Simulation summary

reaction Cu(cod)* → Cu* + cod* on Al/Cu-terminated η2-CuAl(001) (axes b < c < a), cod: 1,5-cyclooctadiene by optB88-vdW//rev-vdW-DF2 (remark: the same calculation in rev-vdW-DF2 missed its lab check) -> activation barrier from the adsorbed reactant 0.70 eV
amorphous In-Ga oxide (In:Ga = 1:2), Ga atom (neighbours O at 1.81, 1.95 and 1.96 Å; H at 1.54 Å; nearest metal Ga at 3.11 Å; 1.54 Å from the defect) at an O vacancy holding one H (charge -1; as H on metal; the missing O was bonded to 3 Ga; nearest metals Ga at 1.9 Å, Ga at 2.2 Å, Ga at 2.5 Å, Ga at 2.5 Å and Ga at 2.9 Å) by HSE06 ΔSCF on r2SCAN geometries (remark: not checked against measurements; a learned potential made the glass; metals trap two of the electrons, and in HSE06 such forms are almost never as stable as charge +1; includes a lasting rearrangement of the glass; without the cell's charged background, about 0.2 eV higher per unit of positive charge) -> core-level Ga 2p binding-energy shift (relative to its element's mean in the defect-free film) -0.23 eV
vacant Al site near the interface of Si3N4 on both polar faces of Al0.25Ga0.75N, Al0.25Ga0.75N side of interface 2, the N-face (000-1) of Al0.25Ga0.75N facing Si3N4, 3.9 Å in, 4 N neighbours by HSE06 hybrid DFT (remark: one site in one model; this method missed its lab check) -> vertical level above valence band of Al0.25Ga0.75N (charge 0 to -1) 2.32 eV, relaxation energy after the vertical transition (charge 0 to -1) 0.74 eV, vertical level above valence band of Al0.25Ga0.75N (charge -1 to 0) 0.98 eV, relaxation energy after the vertical transition (charge -1 to 0) 0.60 eV, mass-weighted displacement ΔQ between the charge states (0/-1) 1.5 amu^½ Å
third transition state in the aqueous cleavage of the Si-Si bond of SiH2(OH)-Si(SiH3)2GeH3 (a cluster model of SiGe) by HF2⁻, 3 further explicit waters, etchant at 1 mol/L, associative path; at this point: H transfer by B3LYP-D4/C-PCM -> Si-Si distance (bond to the leaving group) 4.123 Å, magnitude of the imaginary frequency 1048 cm-1
unsupported (011) nanosheet comprising 8 cationic layers of orthorhombic Pca21-Hf0.5Zr0.5O2, polar axis along c, alternating Hf/Zr layers, 3 extra O per 37 Å² on each face, bound as peroxide by r2SCAN+rVV10 (remark: the same calculation in HSE06 missed its lab check; the k-mesh can miss a band edge) -> ionisation energy (from the bulk band edge, polarization's positive face) 7.78 eV, ionisation energy (from the bulk band edge, polarization's negative face) 8.95 eV
amorphous ternary oxide containing indium and gallium in a mole ratio of 1 to 5, H atom (neighbours In at 1.68 Å (which has 4 O), Ga at 2.17 Å (3 O); nearest O at 2.46 and 2.49 Å) at an O vacancy holding one H (charge -1; as H on metal; the missing O was bonded to 1 In and 2 Ga; nearest metals Ga at 1.4 Å, Ga at 1.6 Å, In at 2.4 Å, Ga at 2.8 Å and Ga at 3.4 Å) by r2SCAN meta-GGA (remark: such values missed their lab check, which had only other elements; a learned potential made the glass; metals trap two of the electrons, and in HSE06 such forms are almost never as stable as charge +1) -> quadrupole coupling C_Q of ²H 0.075 MHz, field-gradient asymmetry η 0.17
an As vacancy near the interface of pseudomorphic Al0.25Ga0.75As on GaAs(001), 5.0 Å into the Al0.25Ga0.75As from interface 1, at a site bonded to 1 Al + 3 Ga by r2SCAN meta-GGA (remark: one site in one model; a metastable level in HSE06; the defect moves or rebonds away from this site; includes a wider rearrangement of the stack; not converged with the cell's size; the same calculation in HSE06 missed its lab check) -> transition level above valence band of GaAs (-2/-3) 0.65 eV
first saddle point on the reaction path for Si–O bond rupture by H3PO4 in water-solvated Si(OH)3-OSi(OH)3 (cluster model for SiO2), no further explicit waters, etchant at 1 mol/L, associative path; at this point: Si-O forms and H transfer by B3LYP-D4/C-PCM -> Si-O distance (bond to the leaving group) 1.780 Å, magnitude of the imaginary frequency 332 cm-1, Si-O distance (forming bond) 1.846 Å, angle between the forming bond and the bond to the leaving group 86 degrees
abstraction Sn(CH3)4(g) + NH2(g) → Sn(CH2)(CH3)3(g) + NH3(g) by transition-state theory with Eckart tunneling on PBE0-D3(BJ)//ωB97X-D3(BJ) -> log10 of the rate constant in cm³ molecule⁻¹ s⁻¹ (100 °C, high-pressure limit) -14.5, log10 of the rate constant in cm³ molecule⁻¹ s⁻¹ (200 °C, high-pressure limit) -14.1, log10 of the rate constant in cm³ molecule⁻¹ s⁻¹ (300 °C, high-pressure limit) -13.8, log10 of the rate constant in cm³ molecule⁻¹ s⁻¹ (400 °C, high-pressure limit) -13.6
4H-SiC, Mg substituting for Si paired with Ti substituting for Si, 4H polytype, charge -1, C1 symmetry, local vibrational mode: the 2nd highest of 4, mostly of atoms other than the defect's Mg, in a phonon gap by r2SCAN meta-GGA -> share of the mode's kinetic energy (on a C 2.07 Å from the defect's Mg) 0.55, share of the mode's kinetic energy (on the defect's Mg) 0.07
gas-phase dissociation Co(CO)(NO)(thf)⁺ → Co(CO)(NO)⁺ + THF, thf: tetrahydrofuran by ωB97M-V//ωB97X-D3(BJ) (remark: not checked against measurements; spin-contaminated) -> dissociation energy at 0 K 1.92 eV
α-Al2O3 (space group R-3c), Ge on Al's site next to Zn on Al's site, charge +1, spin 1/2, about C1 symmetry, nucleus: O with 3 Al at 1.85 to 1.95 Å and 1 Zn at 1.93 Å, 2.7 Å from the atom with the most spin by r2SCAN on HSE06 geometries (remark: in a test radical the isotropic part was over 25% off the all-electron value) -> isotropic ¹⁷O hyperfine coupling a -26.9 MHz, axial ¹⁷O hyperfine coupling b (A∥ = a + 2b) -24.2 MHz
In–P oxidation by H2O2(aq) in InP modeled as the In(OH)2(H2O)-PH2 cluster, 1 further explicit water, etchant at 1 mol/L, multistep oxidation by ωB97M-V/SMD//B3LYP-D4 (remark: this method missed its lab check; includes the metal's uptake of water; the metal may hold too few waters) -> Gibbs energy of the product complex relative to the separated reactants (25 °C) -308.2 kJ/mol
a Ge vacancy near the interface of SiO2 on Si0.75Ge0.25(001) strained to Si, 4.7 Å into the Si0.75Ge0.25 from interface 2, at a site bonded to 1 Ge + 3 Si by HSE06 hybrid DFT (remark: one site in one model) -> net spin moment (charge state +1) 1 μB, shortest distance across the vacancy, Si-Ge (charge state +1) 2.99 Å, largest Hirshfeld spin of one atom, on Si (charge state +1) 0.44 μB
W (space group Im-3m), ordered substitutional alloy with Nb occupying 1/16 of the W sites, uncharged W15Nb ordered cell, symmetry Pm-3m, pulled along [100] under uniaxial stress by GGA-PBEsol -> true tensile stress (at 15% tensile strain) 30.2 GPa, true tensile stress (at 17.5% tensile strain) 30.0 GPa, true tensile stress (at 20% tensile strain) 26.9 GPa
loss of one H atom from adsorbed HCO to the Ir(100) surface, leaving CO* and H* by optB88-vdW//rev-vdW-DF2 (remark: not checked against measurements) -> reaction energy (each species adsorbed separately) -0.91 eV
Cr/Pt(100), single adatom at a close-packed step by r2SCAN+rVV10 (remark: this method missed its lab check on barriers) -> hopping barrier along the step's foot 0.574 eV, barrier for descending the step by a hop, from its upper edge 0.993 eV, barrier for descending the step by exchange, from its upper edge 0.706 eV
PF3* on SiCl-precovered Ni-terminated δ-Ni2Si(100) (cell axes ordered b < a < c, 8.6 SiCl per nm²), lateral cell area: 1.05 nm² by rev-vdW-DF2 (remark: the layer rearranges into a lower form than its reference) -> F-P bond length within the adsorbate 1.59 Å
reaction HfCp2Cl2* → HfCpCl2* + (Cp)* on Hf/N-terminated HfN(100) by optB88-vdW//rev-vdW-DF2 (remark: the same calculation in rev-vdW-DF2 missed its lab check; DFT didn't follow the whole path) -> activation barrier from the adsorbed reactant 0.02 eV, energy of the transition state relative to the gas-phase reactant -1.97 eV
clean Si-Co-Si trilayer-terminated CoSi2(111), C atom (bonded to H and 2 C, and to Si and Co of the surface) of intact adsorbed NiCp2, 0.91 nm⁻² coverage by r2SCAN on r2SCAN+rVV10 geometries (remark: partly dissociated, with a bond stretched by over 18%) -> Bader charge of C (ground state) -0.58 e, Bader charge of C (with the core hole, counting its charge) -1.36 e, adsorbate's gain of Bader electrons with the core hole (which overstates the charge transfer) 0.71
β-Si3N4(0001) covered with NH2 (6.0 nm⁻²) and NH (6.0 nm⁻²), band of the rock of CH3 bonded to Si (the lower in wavenumber of 2 such; one mode per cell) at the reacting site after the step N-H* + SiMe3(NMe2) → N-SiMe2(NMe2)* + CH4, A_cell = 1.5 nm² by GGA-PBEsol (remark: not checked against measurements; the product may have lower forms; rough, from few k-points) -> infrared intensity (per cell, summed over both in-plane directions) 0.8 km/mol
hydroxylated anatase TiO2(001) with 4.7 terminal OH/nm², reaction O-TiF3* + H2O → O-TiF2(OH)* + HF (co-reactant's ligand exchange; following O-H* + TiF4 → O-TiF3* + HF; the grafted Ti is bonded to one O and one OH of the surface), lateral cell area of 1.28 nm² by r2SCAN+rVV10 -> length of the new Ti-O bond in the product 1.88 Å
amorphous oxide with a metal composition of In:Ga:Zn = 10:1:1, In atom (neighbours O at 2.11, 2.24, 2.24, 2.33 and 2.38 Å; H at 1.76 Å; nearest metal Zn at 3.13 Å; 1.76 Å from the defect) at interstitial H (charge -1; as H on metal; nearest metals In at 1.8 Å, Zn at 2.7 Å, In at 2.9 Å, In at 3.3 Å and Ga at 3.3 Å) by HSE06 ΔSCF on r2SCAN geometries (remark: not checked against measurements; a learned potential made the glass; the structure isn't a minimum in HSE06; usually not the lowest form at this charge; without the cell's charged background, about 0.2 eV higher per unit of positive charge) -> core-level In 3d binding-energy shift (relative to its element's mean in the defect-free film) -0.02 eV
amorphous Ru37Ta37N26 with one Ru atom replaced by Zn, avg. over sites by RPBE on r2SCAN geometries (remark: not checked against measurements; a learned potential made the glass; only 1 site gave a value; sites were chosen for an easy hop of the host's atom) -> binding energy to a neighbouring Ru vacancy (positive if they attract) -0.19 eV
AlH(CH3)Cl adsorbed on the Al/Ru termination of RuAl(110) by detailed balance with unit sticking on rev-vdW-DF2 (remark: this method missed its lab check on binding energies) -> log10 of the desorption rate constant in s⁻¹ (200 °C) -13.2, log10 of the desorption rate constant in s⁻¹ (300 °C) -7.9, log10 of the desorption rate constant in s⁻¹ (400 °C) -4.3
AlN, Si substituting for Al paired with Y substituting for Al, most stable configuration of each charge state by HSE06 hybrid DFT (remark: not checked against measurements) -> lowest principal value of the elastic dipole (positive if it expands the crystal) (charge +1, Fermi level at the valence band top) 8.9 eV, middle principal value of the elastic dipole (positive if it expands the crystal) (charge +1, Fermi level at the valence band top) 12.4 eV, highest principal value of the elastic dipole (positive if it expands the crystal) (charge +1, Fermi level at the valence band top) 13.8 eV
inverse spinel Zn2SnO4 (space group P4122), Pt substituting for Sn by DD-RSH-CAM (remark: the carriers may be the host's own; a charge may not be stable) -> emission width at 300 K (electron capture at charge +1) 0.66 eV
GeO2/Ge(001) stack, O atom (bonded to 2 Ge at 1.77 to 1.83 Å with an angle of 134°; 2.8 Å from the defect's centre; 4.8 Å into the amorphous GeO2 from the interface) at an O vacancy (charge 0; 3.5 Å into the amorphous GeO2 from the interface) in a stack by r2SCAN ΔSCF on HSE06 geometries (remark: atoms' shifts narrowly missed their lab check; one small model of the interface; without the defect, a final state kept from drawing electrons into an empty level; a final state kept from drawing electrons into an empty level) -> core-level O 1s binding-energy shift (relative to the same atom without the defect) -0.42 eV
c-BN, Ti substituting for B, overall spin moment 1 μB when the defect charge is 0, 2 μB when it is -1 by DD-r2SCAN + one-dimensional multiphonon theory with HSE06 coupling (remark: such values missed their lab check badly, and real capture can be far faster) -> direct multiphonon capture cross-section at 300 K (electron capture at charge 0) 4.6e-18 cm²
amorphous oxide with a metal composition of In:Ga:Zn = 2:1:3, O atom (bonded to 1 In and 2 Zn; to 2 In and 2 Zn without the defect; 2.70 Å from the defect) at an O vacancy (charge 0; the missing O was bonded to 3 In and 1 Zn; nearest metals In at 2.2 Å, In at 2.3 Å, Zn at 2.4 Å, Zn at 3.2 Å and Zn at 3.2 Å) by HSE06 on r2SCAN geometries (remark: such values missed their lab check; a learned potential made the glass; it may ionize in a larger cell; includes a lasting rearrangement of the glass; the sign means little, as η is near 1) -> quadrupole coupling C_Q of ¹⁷O 4.15 MHz
(101)-oriented α-cristobalite SiO2 with surface concentrations of 2.4 × 10¹⁴ OSi(CH3)3/cm² and 2.4 × 10¹⁴ OH/cm², C atom (in a molecule with no bond to the surface; bonded to 2 O and C) of intact adsorbed CF3COOH, 0.61 nm⁻² coverage by r2SCAN ΔSCF on r2SCAN+rVV10 geometries (remark: its lab check passed, but had no case like this; one of several forms of this termination; at best metastable, as a reacted form is lower; less sure, as electrons probably drifted into a level that the hole pulls down) -> core-level C 1s binding energy (from the vacuum level of the adsorbate-free surface, calibrated to one measured line) 294.89 eV
monoclinic HfO2, Mg substituting for Hf paired with Sc substituting for Hf, charge 0, spin 1/2, about C1 symmetry, nucleus: Hf with 7 O at 2.03 to 2.30 Å, 2.3 Å from the atom with the most spin by DD-PBE0 on HSE06 geometries (remark: the isotropic part lacks core polarization) -> isotropic ¹⁷⁷Hf hyperfine coupling a -5.54 MHz, axial ¹⁷⁷Hf hyperfine coupling b (A∥ = a + 2b) 0.68 MHz